DFT results

Fe3Pt (R-3m) / OFR2 / electronic DOS in a window of about ±0.4 eV centered on the Fermi energy 0.675 states/eV per atom / spin polarization near EF -50.29 % / largest on-site spin moment 2.818 Bohr magnetons [experiment: Fe3Pt (ordered fcc, Pm-3m): ordered moment 2.7 μB (for Fe)]
ScZrP2 (R-3m) / OFR2 / electronic DOS in a window of about ±0.2 eV centered on the Fermi energy 0.394 states/eV per atom / mean magnitude of the group velocity on the Fermi surface 6.092 10⁵ m/s
Mo3ScCo8 (P-1), middle pair / DFT (r2SCAN) (remark: doubtful: the cells may be in different spin or electronic states, so their differences needn't come from the stated change) / E(pair) − E(isolated defects) -1.542 eV
MgSc3S (Pm-3m), point defect Fe_Mg, 1 in 8 / PBEsol+DMFT / max. long-lived d moment (PM state) 1.439 Bohr magnetons / largest instantaneous d-electron local moment 2.281 Bohr magnetons
CdO (P3m1), point defect In_Cd (site 2 of 6), 1 in 24 / BEEF-vdW / theoretical E_LUMO − E_HOMO 0.000 eV
H2CoO2 (P-3m1) / r²SCAN+rVV10 / electronic DOS in a window of about ±0.2 eV centered on the Fermi energy 1.021 states/eV per atom / spin polarization near EF -100 % / largest on-site spin moment 2.705 Bohr magnetons
La4AuAg2Ga (R-3m) / mTASK / theoretical bandgap 0.00 eV
GaSb (R-3m), neutral point defect V_Sb, 28-atom cell / hybrid DFT (HSE06) / theoretical widest DOS gap near the Fermi level EF 0.587 eV / theoretical E_LUMO − E_HOMO 0.000 eV [experiment: undoped GaSb (cubic, F-43m): band gap 0.72 eV (300 K)]
Fr2BiF6, film, in (10-11) orientation,, about 8 Å thick (on the ordered crystal's own axes) / HISS / theoretical bandgap 0.00 eV
Hf3S3Se2Te (R3) / DFT-LDA (remark: doubtful: it includes the strain energy of another functional's geometry) / E_f -1.48 eV per atom
BiSb3P4S4 (P1) / N12-SX / theoretical bandgap 1.66 eV
CsGeBiBr6 (11-20) (P312), 7.3 Å film / DFT (PBEsol) / mean nearest-neighbor separation 2.776 Å / extent of the slab's atomic coordinates along the surface normal 6.463 Å / min. internuclear distance 2.546 Å
Bi5SbS3Te6 (Cm) / rVV10 / cell volume per atom 33.0 A^3/atom
CaLaNi4Ge2 (11-20) (P-6m2), 6.1 Å film / DFT (PBEsol) / work function φ 3.73 eV
V2AlC MAX phase (P63/mmc), point defect Pd_Al, 1 in 8 / DFT (r2SCAN) / ΔE_sub 0.35 eV
TiNi4Cu3 (I4/mmm) / EAM (force field) / G_VRH 59.59 GPa / VRH-averaged elastic modulus E 155.7 GPa / elastic constant C11 175.4 GPa / elastic constant C12 108.9 GPa / elastic constant C13 114.3 GPa / elastic constant C33 178.2 GPa